* ZnSe (zinc(II) selenide), nearest-neighbor V_Zn–V_Zn pair: r²SCAN (remark: v_Zn–v_Zn(0) can rearrange into a lower defect; the host may rearrange around v_Zn–v_Zn(0); v_Zn–v_Zn can rearrange into a lower defect) metastable (0/-) acceptor level above the valence band 0.56 eV
* wurtzite ZnO (space group P63mc), Mg on Zn's site next to N on O's site: HSE06 (0/-) acceptor level above the valence band 1.56 eV, (0/-) acceptor level below the conduction band 0.97 eV
* (001) PbBiVO5 surface (space group No. 12), O termination above V, from the bulk band edges: r²SCAN E_vac − E_VBM 7.62 eV
* Ga2AlN3 (space group No. 44), N_Al: r2SCAN with HSE06 band edges spectral width of the emission at T = 300 K (h⁺ capture, initial q = 0) 0.65 eV
* Al3O3N (space group No. 166), C_N, under the most favorable growth conditions for the defect: r2SCAN with HSE06 band edges defect formation energy E^f for a mid-gap Fermi level 2.40 eV
* U2SbN2 (space group No. 139): r²SCAN U–N nearest-neighbor distance 2.26 Å, U–Sb nearest-neighbor distance 3.38 Å
* Li2CaGeO4 (lithium calcium germanate) (space group No. 121), La_Ca: HSE06 (+/-) transition level above the valence band 5.25 eV, (+/-) transition level below the conduction band 0.92 eV
* Sc6Al2N (space group Fm-3m), (110) surface, ending in half a plane of Sc over Sc2Al2N: r²SCAN mean tensile surface stress (τ_11 + τ_22)/2 0.9 N/m
* MoTe2 (molybdenum(IV) telluride) (space group No. 31): r2SCAN+rVV10 calculated band gap energy E_g of the free-standing monolayer 0.00 eV
* SbO(AsO4) (space group No. 19), Si_As: r2SCAN with HSE06 band edges (remark: further charges may be stable) emission linewidth at 300 K for electron capture by the 0 charge state 0.76 eV
* (010) Cs2Li3GaO4 surface (space group No. 72), Li termination above Cs: r²SCAN outward shift δz of outer Li atoms with respect to mid-slab -0.41 Å
* alpha-quartz germanium oxide (space group No. 152), B_Ge: HSE06 (remark: the host may rearrange around B_Ge(+1)) (+/0) donor level above the valence band 0.43 eV, (+/0) donor level below the conduction band 5.04 eV